[HSE06 hybrid DFT] hexagonal Pt2B (P63/mmc), (10-11) surface, 9.8 Å thick layer: mean density of states in a window of roughly ±0.2 eV centred on EF = 0.246 states/eV per atom
[DFT-LDA] monoclinic W6Mo (C2/m), (110) surface, 8.7 Å thick layer: mean density of states in a window of roughly ±0.2 eV centred on EF = 0.809 states/eV per atom
[GGA-PBEsol] cubic YPtPdIn (F-43m), (110) surface, 11.8 Å thick layer: mean density of states in a window of roughly ±0.2 eV centred on EF = 0.541 states/eV per atom
[r2SCAN meta-GGA] Sr2CaAg3 (P-3m1), (11-20) surface, 8.0 Å film: mean density of states in a window of roughly ±0.2 eV centred on EF = 0.715 states/eV per atom
[r2SCAN+SOC] Ti2Pt (I4/mmm): mean density of states in a window of roughly ±0.2 eV centred on EF = 0.540 states/eV per atom, average electron speed at the Fermi level = 4.974 10⁵ m/s
[GGA-PBEsol] Mg2LaSnGe (I4mm), (100) surface, 11.0 Å film (remark: doubtful): mean density of states in a window of roughly ±0.2 eV centred on EF = 0.571 states/eV per atom
[GGA-PBEsol] tetragonal RhAg8 (I4/mmm), (100) surface, 8.5 Å thick layer (remark: doubtful): mean density of states in a window of roughly ±0.2 eV centred on EF = 0.307 states/eV per atom
[HSE06 hybrid DFT] AuBi2As, (11-20) slab, ~10 Å thick, indexed on the ordered crystal's axes, outermost Au replaced by Ag: mean density of states in a window of roughly ±0.2 eV centred on EF = 0.331 states/eV per atom
[r2SCAN+SOC] tetragonal HfSb2 (I4/mcm): mean density of states in a window of roughly ±0.2 eV centred on EF = 0.221 states/eV per atom
[rVV10] V2S (P4/nmm), sheet, 1 layer: mean density of states in a window of roughly ±0.2 eV centred on EF = 0.851 states/eV per atom
[r2SCAN+SOC] trigonal Hf2ZrC2N (P3m1), (11-20) surface, 4.9 Å thick layer: mean density of states in a window of roughly ±0.2 eV centred on EF = 0.398 states/eV per atom
[r2SCAN meta-GGA] NbW, (010) slab, approx. thickness: 11 Å, orientation: {100} (parent cubic basis): mean density of states in a window of roughly ±0.2 eV centred on EF = 0.898 states/eV per atom
[HSE06 hybrid DFT] tetragonal Ca5Mg (P4/mmm): mean density of states in a window of roughly ±0.2 eV centred on EF = 0.854 states/eV per atom
[GGA-PBEsol] monoclinic TiWSi4 (C2/m), (001) surface, 14.1 Å thick layer: mean density of states in a window of roughly ±0.2 eV centred on EF = 0.496 states/eV per atom
[HSE06 hybrid DFT] VGaO2, (11-20) slab, approximately 8 Å thick, indexed in the unit cell of the ordered structure: mean density of states in a window of roughly ±0.2 eV centred on EF = 0.192 states/eV per atom
[HISS] tetragonal BaMgAg2In (I-4m2), (100) surface, 6.8 Å thick layer (remark: doubtful): mean density of states in a window of roughly ±0.2 eV centred on EF = 0.356 states/eV per atom
[r2SCAN meta-GGA] WMo, (100) slab, around 8 angstroms thick, outermost molybdenum swapped out for ruthenium: mean density of states in a window of roughly ±0.2 eV centred on EF = 0.938 states/eV per atom
[HSE06 hybrid DFT] Zr4In2N (I41/amd), (110) surface, 7.8 Å film: mean density of states in a window of roughly ±0.2 eV centred on EF = 0.576 states/eV per atom
[HSE06 hybrid DFT] tetragonal Ru4FeGa5 (P4/mmm), (110) surface, 6.3 Å thick layer: mean density of states in a window of roughly ±0.2 eV centred on EF = 0.358 states/eV per atom, near-EF spin polarization = -24.97 %, highest spin moment of any atom = 3.157 Bohr magnetons
[DFT-LDA] trigonal ScAl2Si2 (P-3m1), (0001) surface, 18.5 Å thick layer: mean density of states in a window of roughly ±0.2 eV centred on EF = 0.456 states/eV per atom
[HISS] RhAg3Zn4 (P4/mmm), (110) surface, 8.6 Å film (remark: doubtful): mean density of states in a window of roughly ±0.2 eV centred on EF = 0.337 states/eV per atom
[mTASK] SrPd5Bi2 (Immm), (001) surface, 17.2 Å film: mean density of states in a window of roughly ±0.2 eV centred on EF = 0.517 states/eV per atom
[GGA-PBEsol] orthorhombic Ga2AlN2As (Imm2), (100) surface, 5.1 Å thick layer: mean density of states in a window of roughly ±0.2 eV centred on EF = 0.157 states/eV per atom
[r2SCAN meta-GGA] hexagonal Zr2TiN (P63/mmc), (11-20) surface, 4.8 Å thick layer: mean density of states in a window of roughly ±0.2 eV centred on EF = 1.193 states/eV per atom